Computed values

formula & symmetry & case & lab value & theory & remark & CBM depth below vacuum [eV] \\
\hline
rhombohedral InAl$_2$B$_2$As$_5$ & R3m, rhombohedral & (11$\bar{2}$0) slab, film thickness 5.7 Å & - & DFT (PBEsol) & - & 4.29 \\
monoclinic RbNaCdO$_2$ & C2/c, monoclinic & (001) slab, film thickness 4.8 Å & - & DFT (PBEsol) & - & 1.84 \\
cubic barium difluoride & - & (110) slab, film thickness 4.3 Å & - & DFT (PBEsol) & - & 0.92 \\
gamma-manganese(IV) oxide & C2/m, monoclinic & (001) slab, film thickness 15.0 Å & MnO2 (β, P42/mnm): electron affinity = 5.29 eV (pyrolytic, n-type, high vacuum after heat treatment) & HISS & not the ground state & 6.92 \\
MgZnS2 & Pnma & (001) surface, 13.7 Å film & - & mBEEF & - & 3.17 \\
orthorhombic YAlN$_2$ & Pna2$_1$, orthorhombic & (010) slab, film thickness 3.5 Å & - & sX-LDA & - & 2.06 \\
KLi$_2$Sb & - & (010) slab, film thickness ~14 Å, plane indexed on the ordered lattice, Na replacing the outermost Li atoms & - & r2SCAN meta-GGA & - & 1.26 \\
orthorhombic Sr$_3$SSe$_2$ & Immm, orthorhombic & (010) slab, film thickness 12.3 Å & - & WC & - & 1.80 \\
monoclinic ZrSn$_4$S$_{10}$ & C2/m, monoclinic & two-dimensional (2D) nanosheet, 2 ML & - & rVV10 & - & 5.92 \\
trigonal Hg$_2$ZnTe$_3$ & P3m1, trigonal & (11$\bar{2}$0) slab, film thickness 9.0 Å & - & DFT-LDA & - & 4.40 \\
orthorhombic BeZnTe$_2$ & Pna2$_1$, orthorhombic & (010) slab, film thickness 12.4 Å & - & HLE17 & - & 3.79 \\
monoclinic Bi$_2$InO$_4$F & C2/m, monoclinic & (010) slab, film thickness 3.4 Å & - & r2SCAN+D3(BJ) & - & 2.88 \\